| Compound | System | Method | Remark | Log10 of an upper bound on the high-pressure rate constant in s⁻¹ (200 °C) | Log10 of an upper bound on the high-pressure rate constant in s⁻¹ (300 °C) | Log10 of an upper bound on the high-pressure rate constant in s⁻¹ (400 °C) |
|---|---|---|---|---|---|---|
| the gas-phase reaction BCl3(py) → BCl3 + pyridine | py: pyridine | a collision-limit estimate on ωB97M(2)//PBE0-D3(BJ) | not checked against measurements | 5.9 | 8.1 | 9.6 |
| the gas-phase reaction BMe2(OiPr) → BMe(OiPr) + Me | - | a collision-limit estimate on r2SCAN-D4//PBE0-D3(BJ) | not checked against measurements | -24.8 | -17.3 | -11.9 |